compound & space group & system & method & remark & calculated band gap [eV] & expt. \\
\hline
ordered Zr0.5Ti1.5Ni2InSb & C2, No. 5 & - & DFT-HSE06 & - & 0.58 & - \\
Y4P3 & R-3m & at 4 GPa & DFT-r2SCAN & - & 0.00 & - \\
HfZr2STe5 & Cm, No. 8 & +1% biaxial strain in the (001) plane, other dimensions held & HSE06+D3(BJ) & - & 0.00 & - \\
Li3CeSb2 & P-3m1, No. 164 & +2.4% shear strain between [11-20] and [1-100] & r2SCAN+SOC & doubtful: the gap is so narrow that the bands may be crossed or inverted & 0.12 & - \\
Na4GaBr5 & C2/m, No. 12 & on the lattice of Na4GaI5 & DFT-r2SCAN & - & 3.93 & - \\
ordered In0.8Al0.2P0.8Sb0.2 & Imm2, No. 44 & at 1 GPa & DFT-PBEsol & - & 0.35 & - \\
PbAuF5 & P-1, No. 2 & - & PBE0+SOC & - & 3.08 & - \\
Pt3GeS4 & Pmm2, No. 25 & on the lattice of Ni3GeS4 & HISS & - & 0.00 & - \\
RbCuInF6 & P312 & - & rSCAN & - & 0.00 & - \\
body-centered cubic Ru & - & - & DFT-HSE06 & - & 0.00 & Ru (hexagonal, P63/mmc): band gap 0 eV (a metal, no gap) \\
W2TiS2Se4 & P3m1, No. 156 & -3.6% uniaxial strain along [11-20] & HSE06+D3(BJ) & - & 0.00 & - \\
Ag6In2BiSb & P-6m2, No. 187 & - & revTPSS & - & 0.00 & - \\